Calculated properties

Calculations on YScInN$_{3}$ [No. 65] with DFT (r2SCAN) (remark: doubtful: it includes the strain energy of another functional's geometry) yield an energy relative to the I4mm order of 7.113 meV/atom.

With DFT (r2SCAN), we obtain for YSc$_{2}$In$_{2}$N$_{5}$ [No. 38] an energy relative to the I4mm order of 0.012 meV/atom.

Calculations on SrLaCuO$_{4}$ [No. 63] with MACE-MPA-0 (machine-learned potential) yield an energy relative to the I4mm order of 5.458 meV/atom.